r2SCAN run on amorphous Ga-Zn oxide (Ga:Zn = 1:1), O atom (bonded to 1 Ga and 2 Zn; 3.39 Å from the defect) at interstitial H (charge +1; as a hydroxyl; nearest metals Ga at 2.4 Å, Zn at 2.6 Å, Ga at 3.2 Å, Zn at 3.4 Å and Zn at 3.6 Å) (remark: not checked against measurements; a learned potential made the glass; includes a lasting rearrangement of the glass; without the cell's charged background, about 0.2 eV higher per unit of positive charge; with the core hole its sign may differ) finished: initial-state oxygen 1s core-electron binding energy minus its mean value in the film without defects = -0.76 eV, initial-state contribution to the O 1s binding energy shift, referenced to the same atom with no defect present = -0.02 eV
r2SCAN run on amorphous mixed oxide of indium, gallium and zinc in the atomic proportions 1:4:1, O atom (bonded to 3 Ga and 1 Zn; 2.90 Å from the defect) at interstitial H (charge -1; as a hydroxyl; nearest metals Ga at 2.4 Å, Ga at 2.5 Å, Ga at 2.6 Å, Ga at 3.0 Å and In at 3.1 Å) (remark: not checked against measurements; a learned potential made the glass; metals trap two of the electrons, and in HSE06 such forms are almost never as stable as charge +1; without the cell's charged background, about 0.2 eV higher per unit of positive charge; with the core hole its sign may differ) finished: initial-state oxygen 1s core-electron binding energy minus its mean value in the film without defects = -0.43 eV, initial-state contribution to the O 1s binding energy shift, referenced to the same atom with no defect present = 0.02 eV
r2SCAN run on amorphous ternary oxide containing indium and gallium in a mole ratio of 1 to 5, O atom (bonded to 1 In and 2 Ga; 3.22 Å from the defect) at an O vacancy holding two H (charge +2; as one H on metal and a hydroxyl; the missing O was bonded to 1 In and 2 Ga; nearest metals Ga at 1.8 Å, Ga at 1.9 Å, In at 2.5 Å, Ga at 3.2 Å and Ga at 3.6 Å) (remark: not checked against measurements; a learned potential made the glass; without the cell's charged background, about 0.2 eV higher per unit of positive charge; with the core hole its sign may differ) finished: initial-state oxygen 1s core-electron binding energy minus its mean value in the film without defects = -0.31 eV, initial-state contribution to the O 1s binding energy shift, referenced to the same atom with no defect present = 0.44 eV